Q: What does HSE06 give for monoclinic C4 Hf1 Nb1 Ta1 W1 [Cm, #8]?
A: The DOS near E<sub>F</sub> (about ±0.4 eV) is 0.252 states/eV per atom and the E<sub>mix</sub> (ref. HfNb<sub>2</sub>WC<sub>4</sub> and HfTa<sub>2</sub>WC<sub>4</sub>, both Cm) is -1.571 meV/atom.

Task: estimate the PBEsol result for tungsten at the niobium position (W<sub>Nb</sub>) in 2H-niobium diselenide (1 in 8).
Answer: DOS near E<sub>F</sub> (about ±0.4 eV) 0.652 states/eV per atom

Q: What does HSE06 give for Fe substituting for Ni (next to 7 Al, 1 Cu and 6 Ni) in Ni6CuAl5 [C2/m] (1 in 12)?
A: The DOS near E<sub>F</sub> (about ±0.4 eV) is 0.336 states/eV per atom.

Task: estimate the r2SCAN result for neutral antisite gallium on the aluminum sublattice (Ga<sub>Al</sub>) in orthorhombic ordered CaGa<sub>0.5</sub>Al<sub>0.5</sub> [Cmcm, #63] (32-atom cell, from the pure elements).
Answer: defect formation enthalpy ΔH<sub>f</sub> -0.20 eV

Task: estimate the PBEsol result for Zr4InC2Se [P-6m2].
Answer: DOS near E<sub>F</sub> (about ±0.4 eV) 0.257 states/eV per atom

Task: estimate the r²SCAN+rVV10 result for a cubic Bi1 La1 Ni1(1 1 0) slab [F-43m, #216] (4.7 Å film).
Answer: surface energy per unit area 1.00 J/m²

Task: estimate the HSE06 result for a monoclinic Fe1 Ni6 Pd2(0 1 0) slab [C2/m, #12] (3.6 Å film) (remark: doubtful: it includes the strain energy of another functional's geometry).
Answer: surface energy per unit area 1.57 J/m²

Task: estimate the r2SCAN result for the (100) surface of Sc2Pt2Ga [Immm] (6.3 Å film).
Answer: DOS near E<sub>F</sub> (about ±0.2 eV) 0.692 states/eV per atom

Task: estimate the PET-OMAD-S (machine-learned potential) result for monoclinic ordered Cd<sub>0.4</sub>Hg<sub>0.4</sub>Zn<sub>0.2</sub>S [Cm, #8].
Answer: shear modulus (VRH average) 18.69 GPa, aggregate Young's modulus Y (VRH) 50.95 GPa, Poisson's ratio ν<sub>H</sub> in the Hill approximation 0.363, polycrystalline longitudinal sound velocity 3.817 km/s, transverse acoustic velocity v<sub>T</sub> in polycrystalline form 1.770 km/s and Debye temperature from elastic constants 206.6 K

Task: estimate the HSE06 result for yttrium at the lanthanum position (Y<sub>La</sub>) in tetragonal Ca1 Co4 Ge4 La1 [P4/mmm, #123] (1 in 4).
Answer: DOS near E<sub>F</sub> (about ±0.4 eV) 0.295 states/eV per atom

Task: estimate the SevenNet-l3i5+D3(BJ) (machine-learned potential) result for tetragonal Ba1 Cu1 F1 Se1 [P4/nmm, #129].
Answer: formation enthalpy -2.06 eV per atom

Task: estimate the HSE06 result for orthorhombic Br1 Cl3 Fr3 K1 [Amm2, #38].
Answer: shear modulus (VRH average) 6.07 GPa, aggregate Young's modulus Y (VRH) 15.67 GPa, E<sub>mix</sub> (ref. Fr<sub>3</sub>KBr<sub>4</sub> and Fr<sub>3</sub>KCl<sub>4</sub>, both Cmmm) 0.080 meV/atom, Poisson's ratio ν<sub>H</sub> in the Hill approximation 0.291, polycrystalline longitudinal sound velocity 2.216 km/s and transverse acoustic velocity v<sub>T</sub> in polycrystalline form 1.202 km/s

Task: estimate the r2SCAN result for P substituting for S (next to 5 Cd and 1 Sn) in Cd3SnS4 [P4/mmm] (1 in 16) (remark: doubtful).
Answer: DOS near E<sub>F</sub> (about ±0.4 eV) 0.137 states/eV per atom

Q: What does SevenNet-l3i5 (machine-learned potential) give for Nb7WCo16 [P-43m]?
A: The compression modulus is 218 GPa.

Q: What does r2SCAN give for orthorhombic Hg1 Pb1 Sn2 Te4 [Pmmm, #47]?
A: The calculated E<sub>gap</sub> is 0.00 eV.

Q: What does r²SCAN+D3(BJ) give for F substituting for O (site 2 of 4) in ZrVO4 [C2/m] (12.5% F)?
A: The net spin magnetic moment per cell is 3 Bohr magnetons and the largest on-site spin moment is 1.597 Bohr magnetons.

Task: estimate the r2SCAN result for Cl substituting for Te in La6IrTe2 [P31m] (1 in 6).
Answer: substitution energy E<sub>sub</sub> 0.53 eV

Q: What does PBEsol give for a thin (110)-oriented layer of Au2 Mn1 Zn1 (about 9 Å thick, with Ag for the outermost Au) (remark: doubtful)?
A: The spin polarization ratio near the Fermi energy is -22.98 %.

Q: What does PBEsol give for a monoclinic Ge3 Ni2 O8(1 1 0) slab [C2/m, #12] (4.9 Å film)?
A: The VBM depth below vacuum is 5.96 eV.

Q: What does r²SCAN+SOC give for Br substituting for S (site 4 of 4) in Pb2SnS2Se [Pm] (1 in 8)?
A: The substitution energy E<sub>sub</sub> is 0.15 eV.

Q: What does HISS+SOC give for a rhombohedral Al1 In4 N3 P2(11-20) slab [R3m, #160] (5.5 Å film) (remark: doubtful: this k-mesh is coarse for a metal)?
A: The VBM depth below vacuum is 5.73 eV.

Task: estimate the PBEsol result for N substituting for S (site 1 of 3) in BaCaGeS4 [P21/m] (1 in 16).
Answer: substitution energy E<sub>sub</sub> 3.32 eV

Q: What does OFR2 give for the (10-10) surface of LiInSe2 [R-3m] (11.2 Å film)?
A: The workfunction is 5.29 eV.

Q: What does SCAN+rVV10 give for a trigonal Ag2 Pt7(0001) slab [P-31m, #162] (13.8 Å film) (remark: doubtful: it includes the strain energy of another functional's geometry)?
A: The surface energy per unit area is 1.73 J/m².

Q: What does PBEsol give for the (001) surface of Ni2HfSi [Pmma] (12.1 Å film)?
A: The surface energy per unit area is 2.70 J/m².

Task: estimate the PBEsol result for a neutral Cl interstitial in AgTaCl6 [R-3] (32-atom cell).
Answer: net spin magnetic moment per cell 1 Bohr magnetons and largest on-site spin moment 0.145 Bohr magnetons

Task: estimate the PET-MAD-S 1.6 (machine-learned potential) result for orthorhombic Mo3 Nb2 Ti1 [Cmm2, #35].
Answer: atomic volume 16.7 Å3/atom

Q: What does vdW-DF-cx give for a neutral Zn vacancy (next to 12 Zn) in RhZn7 [Fm-3m] (32-atom cell)?
A: The DOS near E<sub>F</sub> (about ±0.4 eV) is 0.355 states/eV per atom.

Task: estimate the r2SCAN result for orthorhombic Au3 La1 Sr1 [Cmcm, #63].
Answer: a 4.039 Å, b-axis length 28.89 Å, c lattice constant 4.603 Å, density 10.11 g cm⁻³, mean distance to the closest neighbouring atom 2.970 Å and shortest interatomic distance 2.735 Å

Q: What does RPA@r²SCAN give for orthorhombic ordered Ta<sub>0.5</sub>Nb<sub>0.5</sub>Pd<sub>2</sub> [Cmmm, #65]?
A: The E<sub>mix</sub> (ref. TaPd<sub>2</sub> and NbPd<sub>2</sub>, both I4/mmm) is 7.289 meV/atom.

Task: estimate the HSE06+D3(BJ) result for a neutral vacant selenium site (Va<sub>Se</sub>) (site 4 of 5) in trigonal ordered In<sub>0.75</sub>Ga<sub>0.25</sub>Te<sub>0.375</sub>Se<sub>0.625</sub> [P3m1, #156] (48-atom cell).
Answer: calculated maximum gap around the Fermi energy 0.584 eV and calculated energy separation between the highest filled and lowest empty states 0.584 eV

Task: estimate the r2SCAN result for rhombohedral O3 Sb1 Y1 [R3m, #160].
Answer: formation enthalpy -2.66 eV per atom